Compound; System; Theory; Remark; Result
SiO2 (amorphous, dried, strained exposed Si, 1.4 free OH/nm²); "reaction C6H6N* + H2 → aniline + H* at a full inhibitor layer of aniline (bound by aniline → C6H6N* + H*; 1.4 per nm²), 1.45 nm² surface unit cell, gas-phase pressure of 10 Pa"; transition-state theory on HSE06-D3(BJ)//r²SCAN+rVV10; "r2SCAN+rVV10 missed its lab check on layers' densities and losses; a higher saddle may lie on the way; a lower path may exist; one patch of a glass that a learned potential made; the slab has a lower form"; "log10 of the net turnover frequency in s⁻¹ at 150 °C, neglecting competing reactions -24.2; log10 of the net turnover frequency in s⁻¹ at 250 °C, neglecting competing reactions -19.0; log10 of the net turnover frequency in s⁻¹ at 350 °C, neglecting competing reactions -15.5; log10 of the net turnover frequency in s⁻¹ at 450 °C, neglecting competing reactions -13.0"
clean (110) facet of W; "reaction [C4H9S]* + HfCpCl3 → Cl* + [C4H9S]Hf(C5H5)Cl2 (HfCpCl3 = trichloro(cyclopentadienyl)hafnium) at a full inhibitor layer of butanethiol (bound by BuSH → C4H9S* + ½ H2; 6.1 per nm²), 1.48 nm² surface unit cell, gas-phase pressure of 10 Pa"; transition-state theory on optB88-vdW//r²SCAN+rVV10; "not checked against measurements; an inhibitor lifts off the surface, over an unknown barrier; from a constrained structure, not a true saddle; includes a rearrangement of the surface; the final products' energy is unknown; the top may be a constrained point on the way into the layer; with estimated vibrations"; "log10 of the net turnover frequency in s⁻¹ at 150 °C, neglecting competing reactions -28.9; log10 of the net turnover frequency in s⁻¹ at 250 °C, neglecting competing reactions -23.7; log10 of the net turnover frequency in s⁻¹ at 350 °C, neglecting competing reactions -20.2"